According to r2SCAN on r2SCAN+rVV10 geometries, a free-standing (001) film of 4 cation layers cut from polar orthorhombic (Pca21) Hf0.5Zr0.5O2 (polar axis c, Hf and Zr in alternate planes, with 2 H2O taken up on each face and 1 × (H⁺ taken off on the positive face and H⁺ added on the negative face) per 26 Å² cell) (remark: not checked against measurements; rough, as the bare film leaves this phase) has an E_ads(H2O) per cell vs. the bare slab (negative = favourable) of -5.746 eV.
At the r2SCAN on r2SCAN+rVV10 geometries level, a free-standing (011) slab of polar orthorhombic (Pca21) HfO2 with 8 cation layers (P ∥ c, 1 × (O → 2 Cl) per face, 37 Å² cell) (remark: not checked against measurements; includes the effect of the field from its faces' net charge; it may have no barrier to the lower form; rough, as the bare film leaves this phase; only metastable) shows a ΔE per O → 2 Cl exchange vs. the bare slab (HCl in, H2O out, negative if favorable) of -1.439 eV.